formula & case & theory & remark & E(0/-1) − EV in bixbyite In2O3 [eV] \\
\hline
interstitial H near the interface of amorphous Al2O3 on bixbyite In2O3(001) & 0.9 Å into the bixbyite In2O3 from interface 1, bonded to 1 O at charge +1, bonded to 1 Al + 1 In at charge -1 & TASK & one site in one model; a metastable level in HSE06; the same calculation in HSE06 missed its lab check & 1.35 \\